DFT results

| compound | symmetry | case | theory | remark | result |
|---|---|---|---|---|---|
| amorphous In-Ga-O with In:Ga = 1:1 | - | Ga atom (neighbours O at 1.79, 1.87, 1.87 and 2.00 Å; nearest metal In at 3.01 Å; 2.3 Å from the defect) at an O vacancy (charge +2; the missing O was bonded to 1 In and 3 Ga; nearest metals Ga at 2.2 Å, Ga at 2.3 Å, Ga at 2.3 Å, In at 2.7 Å and Ga at 3.0 Å) | LAK ΔSCF on r2SCAN geometries | not checked against measurements; a learned potential made the glass; without the cell's charged background, about 0.2 eV higher per unit of positive charge | Ga 2p chemical shift in binding energy, referenced to the average of all Ga sites in the defect-free film 0.46 eV |
| amorphous oxide with a metal composition of In:Ga:Zn = 1:1:2 | - | Ga atom (with a share of the trapped electrons; neighbours O at 1.84, 1.98 and 1.98 Å; nearest metal Ga at 2.48 Å; 1.42 Å from the defect) at an O vacancy with one H 2.1 Å away (charge -1; as H on metal; the missing O was bonded to 2 Ga and 1 Zn; the metals nearest to the vacant site are Ga at 1.4 Å, Ga at 1.4 Å, Zn at 2.1 Å, In at 3.1 Å and Zn at 3.1 Å) | HSE06 ΔSCF on r2SCAN geometries | not checked against measurements; a learned potential made the glass; metals trap two of the electrons, and in HSE06 such forms are almost never as stable as charge +1; without the cell's charged background, about 0.2 eV higher per unit of positive charge | Ga 2p chemical shift in binding energy, referenced to the average of all Ga sites in the defect-free film -0.25 eV |
| amorphous Ga2O3 | - | Ga atom (with a share of the trapped electrons; neighbours O at 1.88, 1.97, 2.08 and 2.08 Å; nearest metal Ga at 2.54 Å; 1.65 Å from the defect) at an O vacancy (charge 0; the missing O was bonded to 3 Ga; nearest metals Ga at 1.4 Å, Ga at 1.7 Å, Ga at 2.3 Å, Ga at 3.0 Å and Ga at 3.6 Å) | LAK ΔSCF on r2SCAN geometries | not checked against measurements; a learned potential made the glass | Ga 2p chemical shift in binding energy, referenced to the average of all Ga sites in the defect-free film -0.54 eV |
| amorphous oxide with a metal composition of In:Ga:Zn = 1:4:1 | - | Ga atom (neighbours O at 1.81, 1.85 and 1.87 Å; H at 1.63 Å; nearest metal Ga at 3.00 Å; 1.63 Å from the defect) at an O vacancy holding two H (charge +2; as one H on metal and a hydroxyl; the missing O was bonded to 3 Ga and 1 Zn; nearest metals Ga at 1.8 Å, Ga at 2.0 Å, Ga at 2.4 Å, Zn at 2.7 Å and Ga at 3.5 Å) | LAK ΔSCF on r2SCAN geometries | not checked against measurements; a learned potential made the glass; without the cell's charged background, about 0.2 eV higher per unit of positive charge | Ga 2p chemical shift in binding energy, referenced to the average of all Ga sites in the defect-free film -0.03 eV |
| amorphous In-Ga-O with In:Ga = 2:1 | - | Ga atom (neighbours O at 1.87, 1.89, 1.95 and 1.98 Å; H at 1.93 Å; nearest metal In at 3.03 Å; 1.93 Å from the defect) at an O vacancy with one H 2.6 Å away (charge -1; as H on metal; the missing O was bonded to 3 In and 1 Ga; the metals nearest to the vacant site are In at 1.7 Å, Ga at 2.2 Å, In at 2.2 Å, Ga at 2.5 Å and Ga at 3.5 Å) | HSE06 ΔSCF on r2SCAN geometries | not checked against measurements; a learned potential made the glass; metals trap two of the electrons, and in HSE06 such forms are almost never as stable as charge +1; without the cell's charged background, about 0.2 eV higher per unit of positive charge | Ga 2p chemical shift in binding energy, referenced to the average of all Ga sites in the defect-free film 0.20 eV |
| pseudomorphic Al0.25Ga0.75As on GaAs(001) | - | Ga atom (bonded to 3 As at 2.46 to 2.51 Å and 1 Ga at 2.49 Å; bonded to the added Ga; 6.5 Å into the Al0.25Ga0.75As from the interface) at Ga on As's site (charge -1; spin moment 1 μB; 4.9 Å into the Al0.25Ga0.75As from the interface) in a stack | HSE06 ΔSCF | atoms' shifts narrowly missed their lab check; one small model of the interface; the alloy is an ordered stand-in; the mean of any spin-split line; not converged with the cell's size | ΔBE (Ga 2p, same atom, with defect minus without) -0.83 eV |
| amorphous Ga-Zn-O with Ga:Zn = 2:1 | - | Ga atom (with a share of the trapped electrons; neighbours O at 1.90, 1.92 and 1.94 Å; nearest metal Zn at 2.35 Å; 1.39 Å from the defect) at an O vacancy with one H 4.1 Å away (charge -1; as H on metal; the missing O was bonded to 2 Ga and 1 Zn; the metals nearest to the vacant site are Zn at 1.3 Å, Ga at 1.4 Å, Ga at 2.5 Å, Ga at 3.3 Å and Ga at 3.7 Å) | HSE06 ΔSCF on r2SCAN geometries | not checked against measurements; a learned potential made the glass; metals trap two of the electrons; includes a lasting rearrangement of the glass; without the cell's charged background, about 0.2 eV higher per unit of positive charge | Ga 2p chemical shift in binding energy, referenced to the average of all Ga sites in the defect-free film -1.11 eV |
| amorphous Al2O3 on β-Ga2O3(-201) | - | Ga atom (bonded to 4 O at 1.82 to 1.89 Å; 3.3 Å from the defect's centre; 0.5 Å into the amorphous Al2O3 from the interface) at an O vacancy with added 2 H (charge +4; 2.5 Å into the β-Ga2O3 from the interface) in a stack | PBEsol ΔSCF on HSE06 geometries | atoms' shifts narrowly missed their lab check; one small model of the interface; the glass has partly ordered; includes a wider rearrangement of the stack; atoms move off their sites; the passivant doesn't stay bonded at the defect | ΔBE (Ga 2p, same atom, with defect minus without) 1.40 eV; initial-state component of the Ga 2p CLS vs. the same atom in the defect-free cell 1.39 eV; final-state contribution to the Ga 2p core-level shift relative to the same atom without the defect 0.01 eV |
| amorphous InGaZnO$_{4}$ | - | Ga atom (with a share of the trapped electrons; neighbours O at 1.89, 1.92 and 2.00 Å; nearest metal Zn at 2.60 Å; 1.37 Å from the defect) at an O vacancy holding one H (charge -1; as H on metal; the missing O was bonded to 2 Ga and 1 Zn; nearest metals Ga at 1.4 Å, Zn at 1.9 Å, Ga at 2.3 Å, Ga at 3.0 Å and Zn at 3.4 Å) | LAK ΔSCF on r2SCAN geometries | not checked against measurements; a learned potential made the glass; it may ionize in a larger cell; metals trap two of the electrons, and in HSE06 such forms are almost never as stable as charge +1; without the cell's charged background, about 0.2 eV higher per unit of positive charge | Ga 2p chemical shift in binding energy, referenced to the average of all Ga sites in the defect-free film -1.01 eV |
| amorphous Ga-Zn-O with Ga:Zn = 1:5 | - | metal atom (of those within 4 Å) whose 1s level changes most at interstitial H (charge +1) | LAK ΔSCF on r2SCAN geometries | not checked against measurements; a learned potential made the glass; without the cell's charged background, about 0.2 eV higher per unit of positive charge; some sites include a lasting rearrangement of the glass | Ga 2p XPS binding-energy shift from the element's average in the defect-free film (mean over 6 Ga-occupied sites) 0.35 eV; Ga 2p BE shift vs. the defect-free film's Ga mean (lowest of 6 Ga sites) -0.19 eV; highest Ga 2p core-level shift among 6 Ga sites, relative to the mean Ga 2p binding energy of the defect-free film 0.66 eV; Zn 2p XPS binding-energy shift from the element's average in the defect-free film (mean over 22 Zn-occupied sites) 0.20 eV; Zn 2p BE shift vs. the defect-free film's Zn mean (lowest of 22 Zn sites) -0.42 eV; highest Zn 2p core-level shift among 22 Zn sites, relative to the mean Zn 2p binding energy of the defect-free film 0.89 eV |
| amorphous Ga-Zn oxide (Ga:Zn = 5:1) | - | Ga atom (with a share of the trapped electrons; neighbours O at 1.86, 1.93 and 1.94 Å; nearest metal Ga at 2.51 Å; 2.6 Å from the defect) at interstitial H (charge -1; as a hydroxyl; nearest metals Zn at 2.5 Å, Ga at 2.5 Å, Ga at 2.5 Å, Ga at 2.6 Å and Ga at 2.8 Å) | r2SCAN ΔSCF | not checked against measurements; a learned potential made the glass; metals trap two of the electrons; includes a lasting rearrangement of the glass; without the cell's charged background, about 0.2 eV higher per unit of positive charge | Ga 2p chemical shift in binding energy, referenced to the average of all Ga sites in the defect-free film -0.18 eV |
| m-zirconia | - | gallium–fluorine defect pair ($\mathrm{Ga_{Zr}}$–$\mathrm{F_{O}}$), charge -2, on the O site with 3 Zr at 2.05 to 2.16 Å, atom: Ga with 5 O at 2.05 to 2.62 Å and 1 F at 2.34 Å, part of the defect | HSE06 ΔSCF on r2SCAN geometries | such values missed their lab check, which had only other elements | Ga 2p binding energy minus that of gallium substituting for zirconium in charge state -1 -2.39 eV |
| amorphous In-Ga-O with In:Ga = 1:5 | - | Ga atom (neighbours O at 1.90, 1.93, 1.94 and 1.99 Å; H at 1.67 Å; nearest metal Ga at 2.94 Å; 1.67 Å from the defect) at an O vacancy holding two H (charge 0; as two H on metals; the missing O was bonded to 3 Ga; nearest metals Ga at 2.0 Å, Ga at 2.1 Å, Ga at 2.5 Å, Ga at 3.4 Å and In at 3.5 Å) | HSE06 ΔSCF on r2SCAN geometries | not checked against measurements; a learned potential made the glass | Ga 2p chemical shift in binding energy, referenced to the average of all Ga sites in the defect-free film 0.26 eV |
| zinc-blende GaAs | F-43m | As on Ga's site next to Se on As's site, charge +1, atom: Ga with 3 As at 2.42 to 2.45 Å and 1 Se at 2.46 Å, 2.5 Å from the defect | r2SCAN ΔSCF | such values missed their lab check, which had only other elements; one k-point can split like atoms by about 0.3 eV | binding-energy shift of the Ga 2p photoemission peak from its position in the defect-free material 0.41 eV; initial-state contribution to the Ga 2p core-level shift relative to the perfect crystal 0.37 eV; screening contribution to the Ga 2p binding-energy shift with respect to the pristine crystal 0.04 eV |
| SiO2 on the polar faces of GaN | - | Ga atom (bonded to 2 N at 2.14 to 2.17 Å with an angle of 96°; 2.3 Å from the defect's centre; 0.2 Å into the GaN from the interface at the Ga face (0001) of GaN) at an N vacancy (charge -1; 1.3 Å into the GaN from the interface at the Ga face (0001) of GaN) in a stack | HSE06 ΔSCF | atoms' shifts narrowly missed their lab check; one small model of the interface; atoms move off their sites | ΔE$_{B}$(Ga 2p) with respect to the mean E$_{B}$ inside the GaN without the defect -1.32 eV |
| amorphous oxide with a metal composition of In:Ga:Zn = 2:3:1 | - | Ga atom (neighbours O at 1.89, 1.92, 1.96 and 2.01 Å; H at 1.67 Å; nearest metal In at 3.13 Å; 1.67 Å from the defect) at interstitial H (charge -1; as H on metal; nearest metals Ga at 1.7 Å, In at 1.9 Å, Ga at 2.8 Å, Ga at 3.0 Å and Ga at 3.0 Å) | HSE06 ΔSCF on r2SCAN geometries | not checked against measurements; a learned potential made the glass; usually not the lowest form at this charge; without the cell's charged background, about 0.2 eV higher per unit of positive charge | Ga 2p chemical shift in binding energy, referenced to the average of all Ga sites in the defect-free film 0.06 eV |
| amorphous oxide with a metal composition of In:Ga:Zn = 2:1:1 | - | Ga atom (neighbours O at 1.95, 1.96, 1.97, 2.11 and 2.13 Å; H at 1.61 Å; nearest metal Zn at 2.77 Å; 1.61 Å from the defect) at interstitial H (charge -1; as H on metal; nearest metals Ga at 1.6 Å, In at 2.6 Å, Ga at 2.7 Å, Zn at 2.7 Å and Ga at 2.8 Å) | LAK ΔSCF on r2SCAN geometries | not checked against measurements; a learned potential made the glass; usually not the lowest form at this charge; without the cell's charged background, about 0.2 eV higher per unit of positive charge | Ga 2p chemical shift in binding energy, referenced to the average of all Ga sites in the defect-free film -0.78 eV |
| amorphous oxide with a metal composition of In:Ga:Zn = 2:1:2 | - | Ga atom (neighbours O at 1.84, 1.97, 1.99 and 2.19 Å; H at 1.56 Å; nearest metal Ga at 3.07 Å; 1.56 Å from the defect) at an O vacancy with one H 2.9 Å away (charge -1; as H on metal; the missing O was bonded to 2 Ga and 1 Zn; the metals nearest to the vacant site are In at 2.1 Å, In at 2.1 Å, Zn at 2.2 Å, Zn at 3.3 Å and Ga at 3.4 Å) | HSE06 ΔSCF on r2SCAN geometries | not checked against measurements; a learned potential made the glass; it may ionize in a larger cell; metals trap two of the electrons, and in HSE06 such forms are almost never as stable as charge +1; includes a lasting rearrangement of the glass; without the cell's charged background, about 0.2 eV higher per unit of positive charge | Ga 2p chemical shift in binding energy, referenced to the average of all Ga sites in the defect-free film 0.00 eV |
| amorphous Ga-Zn-O with Ga:Zn = 1:2 | - | Ga atom (neighbours O at 1.85, 1.86 and 1.93 Å; H at 1.54 Å; nearest metal Ga at 3.03 Å; 1.54 Å from the defect) at an O vacancy holding one H (charge -1; as H on metal; the missing O was bonded to 1 Ga and 3 Zn; nearest metals Zn at 1.8 Å, Zn at 1.9 Å, Zn at 1.9 Å, Ga at 2.3 Å and Zn at 3.2 Å) | r2SCAN ΔSCF | not checked against measurements; a learned potential made the glass; metals trap two of the electrons, and in HSE06 such forms are almost never as stable as charge +1; without the cell's charged background, about 0.2 eV higher per unit of positive charge | Ga 2p chemical shift in binding energy, referenced to the average of all Ga sites in the defect-free film -0.33 eV |
| amorphous oxide with a metal composition of In:Ga:Zn = 3:2:1 | - | nearest metal to an H on metal at an O vacancy holding two H (charge +2) | LAK ΔSCF on r2SCAN geometries | not checked against measurements; a learned potential made the glass; without the cell's charged background, about 0.2 eV higher per unit of positive charge | Ga 2p XPS binding-energy shift from the element's average in the defect-free film (mean over 4 Ga-occupied sites) 0.24 eV; Ga 2p BE shift vs. the defect-free film's Ga mean (lowest of 4 Ga sites) 0.06 eV; highest Ga 2p core-level shift among 4 Ga sites, relative to the mean Ga 2p binding energy of the defect-free film 0.32 eV |
| GaP (gallium phosphide) | - | sulfur–nitrogen defect pair ($\mathrm{S_{P}}$–$\mathrm{N_{P}}$), charge +1, atom: Ga with 1 N at 2.02 Å, 2 P at 2.37 Å and 1 S at 2.52 Å, 2.0 Å from the defect | r2SCAN ΔSCF | such values missed their lab check, which had only other elements; one k-point can split like atoms by about 0.3 eV | binding-energy shift of the Ga 2p photoemission peak from its position in the defect-free material 0.93 eV; initial-state contribution to the Ga 2p core-level shift relative to the perfect crystal 0.73 eV; screening contribution to the Ga 2p binding-energy shift with respect to the pristine crystal 0.20 eV |
| amorphous In-Ga-O with In:Ga = 3:1 | - | Ga atom (neighbours O at 1.82, 1.82, 1.86 and 1.90 Å; nearest metal Ga at 3.17 Å), no defects, quench #7 | HSE06 ΔSCF on r2SCAN geometries | not checked against measurements; a learned potential made the glass | Ga 2p chemical shift in binding energy, referenced to the average of all Ga sites in the defect-free film -0.38 eV |
| amorphous oxide with a metal composition of In:Ga:Zn = 1:3:2 | - | Ga atom (neighbours O at 1.82, 1.86 and 1.90 Å; H at 1.60 Å; nearest metal In at 2.97 Å; 1.6 Å from the defect) at an O vacancy holding one H (charge -1; as H on metal; the missing O was bonded to 2 In, 1 Ga and 1 Zn; nearest metals Ga at 2.1 Å, In at 2.2 Å, Zn at 2.2 Å, In at 2.4 Å and Zn at 3.2 Å) | r2SCAN ΔSCF | not checked against measurements; a learned potential made the glass; it may ionize in a larger cell; metals trap two of the electrons, and in HSE06 such forms are almost never as stable as charge +1; without the cell's charged background, about 0.2 eV higher per unit of positive charge | Ga 2p chemical shift in binding energy, referenced to the average of all Ga sites in the defect-free film -0.23 eV |
| amorphous oxide with a metal composition of In:Ga:Zn = 1:3:6 | - | Ga atom (with a share of the trapped electrons; neighbours O at 1.91, 1.93 and 1.96 Å; nearest metal Zn at 2.55 Å; 1.65 Å from the defect) at an O vacancy with one H 2.5 Å away (charge -1; as H on metal; the missing O was bonded to 1 Ga and 2 Zn; the metals nearest to the vacant site are Zn at 1.3 Å, Ga at 1.7 Å, Ga at 2.8 Å, Zn at 2.9 Å and Zn at 3.4 Å) | HSE06 ΔSCF on r2SCAN geometries | not checked against measurements; a learned potential made the glass; metals trap two of the electrons, and in HSE06 such forms are almost never as stable as charge +1; without the cell's charged background, about 0.2 eV higher per unit of positive charge | Ga 2p chemical shift in binding energy, referenced to the average of all Ga sites in the defect-free film -0.52 eV |
| amorphous SiO2 on amorphous InGaZnO4 | - | Ga atom (bonded to 5 O at 1.87 to 2.04 Å; bonded to the added O; 3.0 Å into the amorphous InGaZnO4 from the interface) at interstitial O (charge -2; 1.8 Å into the amorphous InGaZnO4 from the interface) in a stack | r2SCAN ΔSCF on HSE06 geometries | atoms' shifts narrowly missed their lab check; one small model of the interface; includes a wider rearrangement of the stack | ΔBE (Ga 2p, same atom, with defect minus without) -0.94 eV |
| amorphous In-Ga-O with In:Ga = 1:2 | - | Ga atom (neighbours O at 1.84, 1.99, 2.12 and 2.15 Å; H at 1.58 Å; nearest metal Ga at 2.94 Å; 1.58 Å from the defect) at an O vacancy holding one H (charge +1; as H on metal; the missing O was bonded to 3 Ga; nearest metals Ga at 1.9 Å, Ga at 2.3 Å, Ga at 2.7 Å, Ga at 2.9 Å and Ga at 2.9 Å) | HSE06 ΔSCF on r2SCAN geometries | not checked against measurements; a learned potential made the glass; without the cell's charged background, about 0.2 eV higher per unit of positive charge | Ga 2p chemical shift in binding energy, referenced to the average of all Ga sites in the defect-free film -0.17 eV |
| amorphous Ga-Zn oxide (Ga:Zn = 1:1) | - | Ga atom (with a share of the trapped electrons; neighbours O at 1.81, 1.86 and 1.88 Å; nearest metal Zn at 2.60 Å; 1.24 Å from the defect) at an O vacancy (charge 0; the missing O was bonded to 2 Ga and 1 Zn; nearest metals Ga at 1.2 Å, Ga at 1.6 Å, Zn at 2.1 Å, Zn at 2.8 Å and Ga at 3.2 Å) | HSE06 ΔSCF on r2SCAN geometries | not checked against measurements; a learned potential made the glass | Ga 2p chemical shift in binding energy, referenced to the average of all Ga sites in the defect-free film -0.35 eV |
| Si (silicon) | - | gallium–gold defect pair ($\mathrm{Ga_{Si}}$–$\mathrm{Au_{Si}}$), charge -2, atom: Ga with 3 Si at 2.38 to 2.39 Å and 1 Au at 2.61 Å, part of the defect | r2SCAN ΔSCF | such values missed their lab check, which had only other elements; one k-point can split like atoms by about 0.3 eV; less sure, as charge may have moved towards the hole | Ga 2p binding energy minus that of gallium substituting for silicon in charge state -1 0.27 eV; core-hole screening contribution to the Ga 2p binding-energy shift with respect to substitutional Ga_Si with charge -1 0.06 eV |
| amorphous oxide with a metal composition of In:Ga:Zn = 4:1:1 | - | Ga atom (neighbours O at 1.80, 1.83, 1.84 and 1.96 Å; nearest metal In at 3.06 Å; 2.61 Å from the defect) at an O vacancy (charge +2; the missing O was bonded to 2 In and 1 Ga; nearest metals In at 2.5 Å, Ga at 2.6 Å, In at 2.6 Å, In at 3.2 Å and In at 3.5 Å) | r2SCAN ΔSCF | not checked against measurements; a learned potential made the glass; without the cell's charged background, about 0.2 eV higher per unit of positive charge | Ga 2p chemical shift in binding energy, referenced to the average of all Ga sites in the defect-free film 0.36 eV |
| amorphous In-Ga-Zn oxide (In:Ga:Zn = 10:1:1) | - | Ga atom (with a share of the trapped electrons; neighbours O at 1.91, 1.92 and 1.96 Å; nearest metal In at 2.80 Å; 1.59 Å from the defect) at an O vacancy with one H 3.3 Å away (charge -1; as H on metal; the missing O was bonded to 2 Ga and 1 Zn; the metals nearest to the vacant site are Ga at 1.6 Å, In at 2.0 Å, Ga at 2.2 Å, Zn at 3.3 Å and In at 3.7 Å) | LAK ΔSCF on r2SCAN geometries | not checked against measurements; a learned potential made the glass; it may ionize in a larger cell; metals trap two of the electrons, and in HSE06 such forms are almost never as stable as charge +1; includes a lasting rearrangement of the glass; without the cell's charged background, about 0.2 eV higher per unit of positive charge | Ga 2p chemical shift in binding energy, referenced to the average of all Ga sites in the defect-free film -0.73 eV |
| Al$_{2}$O$_{3}$ on arsenic-terminated (001) In$_{0.5}$Ga$_{0.5}$As | - | Ga atom (bonded to 1 S at 2.28 Å and 3 As at 2.49 to 2.54 Å; bonded to the added S; 2.5 Å into the In0.5Ga0.5As from the interface) at an As dangling bond (backed by one As, one Ga and one In) with S in place of the As (charge -2; 1.0 Å into the In0.5Ga0.5As from the interface) in a stack | HSE06 ΔSCF | atoms' shifts narrowly missed their lab check; one small model of the interface; the alloy is an ordered stand-in; includes a wider rearrangement of the stack | ΔBE (Ga 2p, same atom, with defect minus without) -0.60 eV |
| amorphous Al$_{2}$O$_{3}$ film on amorphous InGaZn$_{4}$O$_{7}$ | - | Ga atom (bonded to 5 O at 1.88 to 2.02 Å; bonded to the added O; 0.3 Å into the amorphous InGaZn4O7 from the interface) at interstitial O (charge -2; 0.6 Å into the amorphous Al2O3 from the interface) in a stack | r2SCAN ΔSCF on HSE06 geometries | atoms' shifts narrowly missed their lab check; one small model of the interface; includes a wider rearrangement of the stack | E$_{B}$ − ⟨E$_{B}$⟩ for Ga 2p (average taken inside the amorphous InGaZn$_{4}$O$_{7}$ without the defect) -0.68 eV |